Calculated properties

PBEsol gives AmOCl (101) (P4/nmm, tetragonal) (10.2 Å film) a surface energy γ of 0.86 J m-2.
HSE06 predicts that the (010) surface of Sr5CaO6 (C2/m) (16.1 Å film) has a surface energy γ of 1.20 J m-2.
r²SCAN predicts that Mg4AgGa5 (110) (P4/mmm, tetragonal) (4.2 Å film) has a surface energy γ of 0.71 J m-2.
PBEsol gives LaRuAsO (100) (P4/nmm, tetragonal) (8.2 Å film) a surface energy γ of 1.51 J m-2.
PBEsol gives Sc4Ir2Rh (0001) (R-3m, rhombohedral) (14.6 Å film) a surface energy γ of 1.17 J m-2.
SevenNet-l3i5 (machine-learned potential) predicts that the (11-20) surface of V4AuSiC2 (P-6m2) (7.3 Å film) has a surface energy γ of 2.65 J m-2.
BEEF-vdW predicts that Ga2SiS (110) (I-42d, tetragonal) (9.8 Å film) (remark: doubtful: it includes the strain energy of another functional's geometry) has a surface energy γ of 0.67 J m-2.
SevenNet-0 (machine-learned potential) predicts that LiYbCu2P2 (10-10) (P-3m1, trigonal) (3.4 Å film) has a surface energy γ of 1.31 J m-2.
r²SCAN predicts that the (11-20) surface of PtAuAg2 (R-3m) (5.6 Å film) has a surface energy γ of 1.34 J m-2.
PBEsol+D3 predicts that CsClF2 (100) (C2/m, monoclinic) (12.5 Å film) (remark: doubtful: it includes the strain energy of another functional's geometry) has a surface energy γ of 0.13 J m-2.
optB88-vdW gives Y2Rh2Zn (100) (C2/c, monoclinic) (9.5 Å film) (remark: doubtful: it includes the strain energy of another functional's geometry) a surface energy γ of 1.46 J m-2.
BLYP predicts that PbSe (11-20) (P6_3/mmc, hexagonal) (6.3 Å film) (remark: doubtful: it includes the strain energy of another functional's geometry) has a surface energy γ of 0.35 J m-2.
LDA predicts that TiPd4 (001) (I4/m, tetragonal) (5.8 Å film) (remark: doubtful: it includes the strain energy of another functional's geometry) has a surface energy γ of 2.25 J m-2.
vdW-DF-cx predicts that the (110) surface of In2V2O7 (C2/m) (5.1 Å film) (remark: doubtful: it includes the strain energy of another functional's geometry) has a surface energy γ of 0.82 J m-2.
r²SCAN predicts that Hf4TiN4 (001) (I4/m, tetragonal) (6.8 Å film) has a surface energy γ of 1.67 J m-2.
r2SCAN+SOC predicts that the (100) surface of LaRhSiN (P4/nmm) (5.9 Å film) has a surface energy γ of 1.72 J m-2.